LDA predicts that Hf₀.₅Zr₀.₅O₂, tetragonal, S.G. P42/nmc, cation sites 3.12% Sc and 3.12% Ta (stress-free, one quasi-random Hf15Zr15ScTaO64 cell) (remark: the same calculation in r2SCAN+rVV10 missed its lab check) has a relative energy with respect to the ferroelectric Pca2_1 phase of 41.1 meV per formula unit. HSE06 on r²SCAN+rVV10 geometries predicts that the tetragonal (P42/nmc) phase of ZrO₂ with cation-site Sc on 12.5% of cation sites and anion-site F on 6.25% of anion sites (stress-free, one quasi-random Zr28Sc4O60F4 cell) (remark: the same calculation in r2SCAN+rVV10 missed its lab check) has a relative energy with respect to the ferroelectric Pca2_1 phase of 36.9 meV per formula unit. r²SCAN+rVV10 gives antipolar o-HfO₂ (Pbca) doped with 3.12 cat.% Sc and with F on 1.56% of the anion sites (stress-free, one quasi-random Hf31ScO63F cell) (remark: not checked against measurements) a relative energy with respect to the ferroelectric Pca2_1 phase of -18.5 meV per formula unit. LDA gives Pbca Hf₀.₅Zr₀.₅O₂ with 12.5% V on the cation sublattice and 3.12% of the cation sites left vacant for charge compensation (stress-free, one quasi-random Zr14Hf13V4O64 cell) (remark: not checked against measurements) a relative energy with respect to the ferroelectric Pca2_1 phase of 12.5 meV per formula unit. r²SCAN+rVV10 gives 12.5 cat.% Al + 6.25 cat.% Si co-doped tetragonal Hf₀.₅Zr₀.₅O₂ (P42/nmc) with compensating O vacancies on 3.12% of O sites (stress-free, one quasi-random Hf13Zr13Al4Si2O62 cell) (remark: this method missed its lab check; the polar phase is strongly distorted; the tetragonal cell is distorted, and is tetragonal only on average) a relative energy with respect to the ferroelectric Pca2_1 phase of -105.9 meV per formula unit. r²SCAN+rVV10 predicts that antipolar orthorhombic (Pbca) HfO2 with Gd on 6.25% of the cation sites, Ce on 3.12% of the cation sites and compensating vacancies on 1.56% of the O sites (stress-free, one quasi-random Hf29Gd2CeO63 cell) (remark: not checked against measurements) has a relative energy with respect to the ferroelectric Pca2_1 phase of -10.5 meV per formula unit. PBEsol gives HfO₂ in the antipolar Pbca structure, dual-substituted on the cation sublattice with 3.12% Sc and 3.12% Nb (stress-free, one quasi-random Hf30ScNbO64 cell) (remark: not checked against measurements) a relative energy with respect to the ferroelectric Pca2_1 phase of -16.3 meV per formula unit. PBEsol gives vacancy-compensated Gd-doped Hf₀.₅Zr₀.₅O₂ in the antipolar Pbca structure, 6.25% Gd on cation sites, 1.56% V_O on O sites (stress-free, one quasi-random Hf15Zr15Gd2O63 cell) (remark: not checked against measurements) a relative energy with respect to the ferroelectric Pca2_1 phase of -9.6 meV per formula unit. r²SCAN+rVV10 gives antipolar o-HfO₂ (Pbca) doped with 6.25 cat.% La and with F on 3.12% of the anion sites (stress-free, one quasi-random Hf30La2O62F2 cell) (remark: not checked against measurements) a relative energy with respect to the ferroelectric Pca2_1 phase of -11.7 meV per formula unit. LDA predicts that vacancy-compensated P42/nmc HfO₂ with 6.25 cation% Al and 1.56% of the O sites empty (dopants filling adjacent cation layers in sequence, layer normal along c of the polar phase) (stress-free, Hf30Al2O63 cell) (remark: the same calculation in r2SCAN+rVV10 missed its lab check; the tetragonal cell is distorted, and is tetragonal only on average) has a relative energy with respect to the ferroelectric Pca2_1 phase of 16.4 meV per formula unit. r²SCAN+rVV10 predicts that 12.5 cat.% Gd + 6.25 cat.% Ge co-doped tetragonal HfO₂ (P42/nmc) with compensating O vacancies on 3.12% of O sites (stress-free, one quasi-random Hf26Gd4Ge2O62 cell) (remark: this method missed its lab check; the tetragonal cell is distorted, and is tetragonal only on average) has a relative energy with respect to the ferroelectric Pca2_1 phase of -42.2 meV per formula unit. r²SCAN+rVV10 predicts that antipolar orthorhombic (Pbca) Hf0.5Zr0.5O2 with Y on 12.5% of the cation sites and Nb on 12.5% of the cation sites (stress-free, one quasi-random Hf12Zr12Y4Nb4O64 cell) (remark: not checked against measurements) has a relative energy with respect to the ferroelectric Pca2_1 phase of -13.1 meV per formula unit. PBEsol gives ZrO₂ (T phase, P42/nmc symmetry) (stress-free) (remark: the same calculation in r2SCAN+rVV10 missed its lab check) a relative energy with respect to the ferroelectric Pca2_1 phase of 26.0 meV per formula unit. HSE06 on r²SCAN+rVV10 geometries gives Hf₀.₅Zr₀.₅O₂, tetragonal, S.G. P42/nmc, cation sites 12.5% In and 12.5% Ta (stress-free, one quasi-random Hf12Zr12In4Ta4O64 cell) (remark: the same calculation in r2SCAN+rVV10 missed its lab check) a relative energy with respect to the ferroelectric Pca2_1 phase of 37.8 meV per formula unit. PBEsol gives N-doped monoclinic ZrO₂ (P21/c) with N on 6.25% of anion sites and charge-compensating vacancies on 3.12% of O sites (stress-free, Zr32O58N4 cell) (remark: not checked against measurements; the polar phase is strongly distorted; a more distorted form of the stress-free polar phase is lower) a relative energy with respect to the ferroelectric Pca2_1 phase of -70.5 meV per formula unit. r²SCAN+rVV10 gives antipolar orthorhombic (Pbca) HfO2 with La on 3.12% of the cation sites, Sc on 3.12% of the cation sites and compensating vacancies on 1.56% of the O sites (stress-free, one quasi-random Hf30LaScO63 cell) (remark: not checked against measurements) a relative energy with respect to the ferroelectric Pca2_1 phase of -18.2 meV per formula unit.